an O vacancy with Mg in place of Hf beside it near the interface of monoclinic HfO2(001) on amorphous SiO2, 0.7 Å into the monoclinic HfO2 from interface 1 by HSE06 (remark: one site in one model; this method missed its lab check) -> CTL (0/-1) relative to the m-HfO2 VBM 5.18 eV